Simulation summary

At the DFT-r2SCAN level, trigonal Pt₃Au₂Cu (space group P3̄m1) (uniaxially strained by -0.5% along [11̄00]) shows a lattice parameter a of 2.778 Å, a c-axis lattice parameter of 13.80 Å, a ρ_calc of 18.72 g cm⁻³, an average nearest-neighbour interatomic distance of 2.696 Å, a minimum first-shell coordination distance d_min of Cu of 2.615 Å and a longest Cu bond length in the first coordination shell of 2.792 Å.